Computed values

1. Si (Fd-3m), Ge on Si's site at the perfect 60° dislocation, Burgers vector 1/2⟨110⟩, line along ⟨110⟩, glide plane (111), core structure: glide set, with a 5/7 ring and its core atoms paired along the line, one defect per 15.4 Å of line: r²SCAN (remark: this method missed its lab check) binding energy to the dislocation (positive if they attract, Fermi level 0.21 eV above the valence band) 0.16 eV, binding energy to the dislocation (positive if they attract, Fermi level 0.34 eV above the valence band) 0.16 eV
2. clean α-Al2O3(0001), surface Al atom (bonded to 3 O, and to F of the adsorbate; 0.2 Å above the adsorbate-free surface's top heavy atom) beside intact adsorbed CH2F2, surface concentration Γ = 0.73 nm⁻²: PBEsol ΔSCF on r2SCAN+rVV10 geometries (remark: its lab check passed, but had no case like this) core-level Al 2p3/2 binding-energy shift (relative to the substrate's own line) 0.37 eV
3. ordered Hf0.5Zr0.5O2 (No. 7), La_Hf-F_O associate, polar orthorhombic phase, Hf and Zr in alternate (001) planes, charge -1, spin 1/2, on the O site with 1 Hf and 2 Zr at a mean 2.11 Å, about C1 symmetry, nucleus: O with 2 Zr at 2.06 to 2.23 Å, 1 Hf at 2.15 Å and 1 La at 2.82 Å, 2.23 Å from the atom with the most spin: PBEsol on HSE06 geometries isotropic ¹⁷O hyperfine coupling a -2.99 MHz, axial ¹⁷O hyperfine coupling b (A∥ = a + 2b) -3.94 MHz, quadrupole coupling eQVzz/h of ¹⁷O 0.94 MHz, net spin on the atom (in its Voronoi cell) 0.054 electrons
4. an O vacancy with added 2 F near the interface of Al2O3 on cation-terminated In0.5Ga0.5As(001), 0.1 Å into the In0.5Ga0.5As from interface 1, the upper cation-terminated (001) face of In0.5Ga0.5As against Al2O3: HISS (remark: one site in one model; a nearby site is lower; a lower state of another sort isn't counted; not checked against measurements) binding energy (positive if bound) relative to 2 free F atoms (charge 0 before and after) 9.27 eV, binding energy (positive if bound) relative to 2 free F atoms (Fermi level at the VBM of In0.5Ga0.5As) 9.27 eV, binding energy (positive if bound) relative to 2 free F atoms (Fermi level at mid-gap of In0.5Ga0.5As) 9.27 eV, binding energy (positive if bound) relative to 2 free F atoms (Fermi level at the CBM of In0.5Ga0.5As) 9.27 eV
5. vapor-phase protonolysis of Zr(N(CH3)2)4 with N2H4, yielding Zr(N(CH3)2)3(NH2NH) + HN(CH3)2: r2SCAN-D4//ωB97X-D3(BJ) (remark: the same calculation in ωB97M-V missed its lab check on activation energies) activation enthalpy at 298 K (from separated reactants, singlet path) -25.6 kJ/mol
6. Sc-terminated ScSi(010) with one Si atom 2.1 Å below the surface replaced by Ru, axes labelled so that c < a < b: RPBE on rescaled rev-vdW-DF2 geometries (remark: the same calculation in rev-vdW-DF2 missed its lab check on pure metals; run without spin, though it may be magnetic; reference state: run without spin, though it may be magnetic) segregation energy (from the like site 5.4 Å deep, negative if this site is favored) -0.18 eV
7. NiF2(110) surface, reaction Ni(NMe2)* + F* → Ni vacancy + NiF(NMe2)(g) at a top Ni atom (originally bonded to 5 F), surface unit cell of 1.20 nm²: HSE06-D3(BJ)//r2SCAN+rVV10 (remark: not checked against measurements) desorption energy of the etch product 3.91 eV
8. parallel bilayer of CaI2 in AbC CaB stacking, bottom-up stacking notation, uppercase anions: optB86b-vdW (remark: not checked against measurements; sensitive to the choice of valence shells) energy relative to AbC AbC stacking 79.66 meV per unit cell, interlayer spacing between the facing atomic planes 4.143 Å
9. wurtzite AlN with Sr on 12.5% of the cation sites and Ge on 12.5% of the cation sites, stress-free, one quasi-random Al36Sr6Ge6N48 cell, lowest unconstrained path found for polarization reversal in 48 formula units: r2SCAN+rVV10 (remark: not checked against measurements) switching barrier 65.9 meV per formula unit
10. dissociation of adsorbed Si2H6 into 2 SiH3* on Si-terminated tetragonal MoSi2(112) precovered with 19.4 Mo atoms nm⁻², 1.24 nm² surface supercell: harmonic transition-state theory on optB88-vdW//rev-vdW-DF2 (remark: the same calculation in rev-vdW-DF2 missed its lab check on clean surfaces' barriers; the surface itself rearranges; the layer rearranges into a lower form than its reference; an adsorbed state may be short-lived; it may split as it lands; the path may rise further; only an estimate, as no saddle converged; further bonds break past the saddle) log10 of the forward rate constant in s⁻¹ (200 °C) 8.6, log10 of the forward rate constant in s⁻¹ (300 °C) 9.0, log10 of the forward rate constant in s⁻¹ (400 °C) 9.3
11. HfO2 (No. 29), Zr_Hf-Ti_Hf associate, charge +1, spin 1/2, about C1 symmetry, nucleus: O with 3 Hf at 2.05 to 2.15 Å, 2.71 Å from the atom with the most spin: HSE06 (remark: a lower, rearranged state exists; the electron may be partly the host's own) net p spin on the atom (in its PAW sphere) 0.032 electrons
12. α-cristobalite SiO2(101) surface with 4.9 single silanol groups per nm², loss peak (mostly the bend of OH bonded to Si) in the infrared difference spectrum (after less before, reacting groups only, field normal to the surface, 20 cm-1 line width) of the step Ta-O-H* + HfCl4 → Ta-O-HfCl3* + HCl (earlier: TaCl5 binds at O-H and loses Cl as HCl, then H2O replaces the grafted group's Cl with OH, releasing HCl (four times)), 1.6 nm² supercell: r2SCAN+rVV10 (remark: such values missed their lab check in r2SCAN+rVV10; the product may have lower forms) harmonic wavenumber 1123 cm-1
13. 4H-SiC (No. 186), Si_C-Si_C associate, global-minimum configuration found for each charge state: HSE06 (remark: not checked against measurements) lowest principal value of the elastic dipole (positive if it expands the crystal) (charge +1, Fermi level at the valence band top) 28.4 eV, middle principal value of the elastic dipole (positive if it expands the crystal) (charge +1, Fermi level at the valence band top) 46.8 eV, highest principal value of the elastic dipole (positive if it expands the crystal) (charge +1, Fermi level at the valence band top) 49.3 eV
14. adsorbate-free TiN(100), one impact of a neutral 5 eV F atom, perpendicular impact, aimed 1.08 Å laterally from a surface N at the very top and 1.12 Å from a Ti atom 0.2 Å beneath the top, 0 K slab: r²SCAN (remark: not checked against measurements; one trajectory, not a mean) lasting energy change (of the relaxed slab holding the F and whatever left it, at rest, over the untouched slab and the free projectile) -5.39 eV
15. solid C24H54Ge3O3 (SMILES C[C](C)(C)[Ge]1([C](C)(C)C)[O][Ge]([C](C)(C)C)([C](C)(C)C)[O][Ge]([C](C)(C)C)([C](C)(C)C)[O]1), hypothetical molecular crystal, R-3c, primitive cell containing 2 f.u., structure prototype: the Si analog: rev-vdW-DF2 density 1.414 g/cm³, lattice constant a 10.061 Å, lattice constant c 48.919 Å
16. amorphous 3:2:1 indium-gallium-zinc oxide, In atom (bonded to 5 O; 3.97 Å from the defect) at interstitial H (charge -1; as a hydroxyl; nearest metals Ga at 2.4 Å, In at 2.8 Å, In at 3.0 Å, In at 3.2 Å and Ga at 3.2 Å): HSE06 on r2SCAN geometries (remark: such values missed their lab check, which had only other elements; a learned potential made the glass; it may ionize in a larger cell; metals trap two of the electrons, and in HSE06 such forms are almost never as stable as charge +1; includes a lasting rearrangement of the glass) quadrupole coupling C_Q of ¹¹⁵In 232 MHz